* cubic Pb6YSr (Fm-3m): optB88-vdW average volume per atom 31 Å³ per atom
* Fe2PtPdSi2 (P4mm): r2SCAN density of states within about 0.4 eV of the Fermi energy 0.516 states/eV per atom, spin polarization ratio near the Fermi energy -63.28 %, maximum spin magnetic moment on a single atom 2.234 μB
* hexagonal CuYSi (P63/mmc), Vac_Y^{0}, 24-site supercell: HSE06 density of states within about 0.4 eV of the Fermi energy 0.329 states/eV per atom
* Na2Li2CaBi2 (R-3m), Sn substituting for Bi, 1 in 8: r2SCAN+SOC substitutional energy 1.0 eV
* orthorhombic Rh5LuLaB4 (Fmm2): LDA (remark: doubtful: it includes the strain energy of another functional's geometry) E_mix (ref. La2Rh5B4 and Lu2Rh5B4, both Fmmm) 16.47 meV/atom
* rhombohedral PdV3N (R-3m), O_N, site fraction 1/7: r2SCAN lattice constant a 5.537 Å, length of lattice vector c 6.775 Å, mean distance between the dopant and its 6 nearest neighbours 1.975 Å, relative variation of the volume per atom 0.028 %
* trigonal Ga2Cu2ScY (11-20) (P-3m1), t_film = 6.4 Å: HSE12 theoretical band gap 0.0 eV
* monoclinic VNiO4 (001) (C2/m), t_film = 6.0 Å: PBEsol net spin moment 0.2 Bohr magnetons per atom
* trigonal Co5Rh3Ru2 (P3m1): r2SCAN lattice constant a 2.637 Å, length of lattice vector c 20.68 Å
* Ba2SiS4 (P21/m): DD-PBE0 theoretical largest gap near E_F 4.696 eV, theoretical gap between the highest occupied and lowest unoccupied levels 4.696 eV
* tetragonal Rh2YCa (P4/mmm): PET-OMat-S (machine-learned potential) Hill shear modulus 35.80 GPa, Young's modulus (Voigt–Reuss–Hill average) 93.31 GPa, stiffness matrix element C11 144.2 GPa, stiffness matrix element C12 51.69 GPa, stiffness matrix element C13 46.09 GPa, stiffness matrix element C33 135.9 GPa
* orthorhombic Zn2YGe2 (110) (Cmcm), t_film = 7.8 Å: r2SCAN+SOC WF 4.2 eV
* corundum-type V2O3 (R-3c): PBEsol density of states within about 0.4 eV of the Fermi energy 0.518 states/eV per atom, spin polarization ratio near the Fermi energy 23.02 %, maximum spin magnetic moment on a single atom 1.013 μB [expt.: ordered moment = 1.2 μB (for V)]
* trigonal Sn3S2Se4 (P-3m1), P_S, 12.5% P substitution: rev-vdW-DF2 (remark: doubtful: the moment doesn't fit the electron count, so bands are partly filled on this k-mesh) net spin magnetic moment per cell 0.779 μB, maximum spin magnetic moment on a single atom 0.132 μB
* orthorhombic RhIr2W (Amm2): r2SCAN+SOC density of states within about 0.4 eV of the Fermi energy 0.603 states/eV per atom
* triclinic AgAu2Pd4 (P1), H_i^{0}, 28-site supercell: HSE06 density of states within about 0.4 eV of the Fermi energy 0.525 states/eV per atom